{"compound": "Na₂BiSbO₄", "space_group": "C2", "method": "MACE-MPA-0+D3(BJ) (machine-learned potential)", "V/N [Å³ per atom]": 15.1}
{"compound": "Fe4TiSi3", "space_group": "P4/mmm", "system": "-2% biaxial strain in the (001) plane", "method": "MACE-MPA-0 (machine-learned potential)", "V/N [Å³ per atom]": 10.6}
{"compound": "ZrO2", "space_group": "Pca21", "system": "+1.5% shear strain between [010] and [100]", "method": "BLYP", "remark": "doubtful", "effective mass of electrons [mₑ]": 1.33}
{"compound": "white tin (elemental tin)", "system": "uniaxially strained by +2.4% along [001]", "method": "r2SCAN", "unit-cell edge length a [Å]": 5.828, "c-axis lattice parameter [Å]": 3.292, "ρ_calc [g/cm³]": 7.051, "average nearest-neighbor distance [Å]": 3.028, "smallest first-neighbour distance of tin [Å]": 3.028, "longest Sn–X distance (X = first-shell neighbor) [Å]": 3.292, "experiment": "unstrained Sn (beta (white tin), I41/amd): a = 5.832, c = 3.182 Å (298 K, average of several determinations); unstrained Sn (white tin, I41/amd): density 7.3 g/cm³ (293 K)"}
{"compound": "Cd₈Al", "space_group": "I4/mmm", "method": "rev-vdW-DF2", "DOS within ~0.2 eV of EF [states/eV per atom]": 0.326}
{"compound": "Pt₂Zn₄GaSi", "space_group": "P-62m", "method": "PBEsol", "formation enthalpy [eV atom⁻¹]": -0.41}
{"compound": "Fe₂NiB", "space_group": "Pnma", "method": "PBEsol", "DOS within ~0.4 eV of EF [states/eV per atom]": 0.880, "spin polarization P close to the Fermi level [%]": -13.83, "maximum atom-resolved spin moment [Bohr magnetons]": 1.823}
{"compound": "La₃Rh₂InGa₂", "space_group": "Amm2", "method": "HSE06", "computed band-gap energy [eV]": 0.00}
{"compound": "Rh (elemental rhodium)", "space_group": "Im-3m", "method": "r2SCAN", "remark": "doubtful", "DOS within ~0.2 eV of EF [states/eV per atom]": 1.501, "maximum atom-resolved spin moment [Bohr magnetons]": 0.780}
{"compound": "Cu₄GeSb₃", "space_group": "Pm-3m", "method": "LDA", "remark": "doubtful", "DOS within ~0.2 eV of EF [states/eV per atom]": 0.451}
{"compound": "VMo₈", "space_group": "I4/mmm", "method": "PBEsol", "V/N [Å³ per atom]": 15.1}
{"compound": "Sn₃SSe₂Te₃", "space_group": "P3m1", "method": "r²SCAN+rVV10", "computed band-gap energy [eV]": 0.00}